{"compound": "monoclinic Cu2MnSnTe2Se2", "space_group": "No. 5", "method": "r2SCAN+rVV10", "effective mass of holes at 11° to the a-axis [m₀]": 0.29, "effective mass of holes in the b direction [m₀]": 0.74, "hole effective mass at 11° from the c* axis [m₀]": 3.5}
{"compound": "tetragonal SrCaPd5Ge2", "space_group": "No. 123", "method": "r²SCAN", "V/N [A^3/atom]": 19}
{"compound": "trigonal Nb3Mn8Ir", "space_group": "No. 156", "method": "r²SCAN", "remark": "metallic, and in good metals electrons carry most of the heat", "Pugh's ratio B/G": 1.21, "speed of longitudinal sound waves [km/s]": 5.09, "transverse sound velocity [km/s]": 3.20, "average sound speed v_avg [km/s]": 3.52, "Debye temperature (Θ_D) [K]": 432, "minimum lattice thermal conductivity κ_min [W/m·K]": 1.1}
{"compound": "cubic NbCoRuAl", "space_group": "No. 216", "method": "r²SCAN", "shear modulus G [GPa]": 98.3, "tensile modulus [GPa]": 256, "Poisson's ratio": 0.30, "density [g/cm^3]": 8.31, "incompressibility K [GPa]": 215, "universal anisotropy index (5G_V/G_R + K_V/K_R − 6)": 0.39}